[PW91] SnGe (space group P6_3mc) (remark: doubtful: it includes the strain energy of another functional's geometry): energy relative to the I-4m2 structure = -167.4 meV/atom
[r²SCAN+rVV10] SiGe (space group P63/mmc) (remark: doubtful: it includes the strain energy of another functional's geometry): energy relative to the I-4m2 structure = 430.9 meV/atom